First-principles data

clean Mo(110), surface Mo atom (bonded to H and 10 Mo; level with the adsorbate-free surface's top heavy atom; one of 2 alike) beside the adsorbed product of the step C5H5* → C5H4* + H* (earlier: Cp is adsorbed alone), 0.89 nm⁻² coverage
functional: RPBE ΔSCF on r2SCAN+rVV10 geometries
remark: its lab check passed, but had no case like this; the product may have lower forms
core-level Mo 3d5/2 binding energy (from the Fermi level, calibrated to one measured line): 227.72 eV
core-level Mo 3d5/2 binding-energy shift (relative to the substrate's own line): -0.17 eV